Pb8SSe3Te4 [C2/m] was studied in PET-MAD-S 1.6 (machine-learned potential), where its arithmetic mean of the Voigt and Reuss shear moduli equals 21.52 GPa, its Young's modulus (Voigt–Reuss–Hill average) equals 55.44 GPa and its VRH Poisson's ratio equals 0.288.
Within PBEsol, Ti-site Sc (Sc_Ti) in MgB₂TiO₆ [R3̄] (on 1 of 4 sublattice sites) is found to have a substitution energy of 1.29 eV.